1. Ga3Al4P6Sb in R3m, No. 160, neutral Sb on the P site (site 4 of 6), 42-atom cell: HSE theoretical widest gap in the density of states around E_F 0.491 eV, theoretical energy gap between occupied and unoccupied states 0.491 eV
2. Rb2KRhCl6 in P-3m1, No. 164, neutral vacancy on the Cl sublattice, 30-atom cell: r²SCAN average outward displacement of the defect's nearest neighbors -0.034 Å, largest displacement magnitude among host-lattice atoms 0.271 Å
3. Sc3MgO in Pm-3m, No. 221: r2SCAN+D3(BJ) V/N 17.7 Å^3/atom
4. Li2GeF6 in P4_2/mnm, No. 136, substitutional Pb impurity at the Li site, 1 in 8: GW (G0W0@r2SCAN) theoretical energy gap between occupied and unoccupied states 4.084 eV